Simulation summary

Task: estimate the rev-vdW-DF2 result for platinum ditelluride (space group P-3m1, No. 164) (+3% strain along [0001], no Poisson relaxation).
Answer: mean density of states in a window of roughly ±0.2 eV centred on E_F 0.435 states/eV per atom, Fermi velocity averaged over the Fermi surface 5.375 10⁵ m/s, ΔE vs. the undeformed cell 3.196 meV/atom and stress along the uniaxial loading direction (positive for tension) 1.322 GPa

Task: estimate the revPBE result for BaSrIrO4 (space group I4mm, No. 107) (sheared by +3% between the [100] and [001] axes).
Answer: mean density of states in a window of roughly ±0.2 eV centred on E_F 0.531 states/eV per atom

Q: What does DFT-LDA give for CdSiF6 (space group P4/mmm, No. 123)?
A: The mean density of states in a window of roughly ±0.2 eV centred on E_F is 0.082 states/eV per atom.

Q: What does DFT-LDA give for NbNiCo2 (space group P4/mmm, No. 123)?
A: The mean density of states in a window of roughly ±0.2 eV centred on E_F is 0.966 states/eV per atom, the Fermi velocity averaged over the Fermi surface is 2.054 10⁵ m/s, the spin polarization near E_F is -13.10 % and the max. atomic spin moment m_s is 0.147 μB.

Q: What does DFT (PBEsol) give for W2TiGeSi5 (space group I4mm, No. 107) (ε_biax = +2% in the (001) plane)?
A: The mean density of states in a window of roughly ±0.2 eV centred on E_F is 0.251 states/eV per atom, the ΔE vs. the undeformed cell is 14.36 meV/atom and the average in-plane stress (tensile positive) is 8.084 GPa.

Task: estimate the LAK result for BaHg2As2 (space group I4/mmm) (+2.4% uniaxial strain along [110], other dimensions held).
Answer: mean density of states in a window of roughly ±0.2 eV centred on E_F 0.334 states/eV per atom

Q: What does RPBE give for a sheet of TaWTe4?
A: The mean density of states in a window of roughly ±0.2 eV centred on E_F is 0.647 states/eV per atom.

Task: estimate the DFT-LDA result for MnAg2Sn (space group Fm-3m).
Answer: mean density of states in a window of roughly ±0.2 eV centred on E_F 0.366 states/eV per atom, Fermi velocity averaged over the Fermi surface 6.531 10⁵ m/s, spin polarization near E_F -38.11 % and max. atomic spin moment m_s 3.678 μB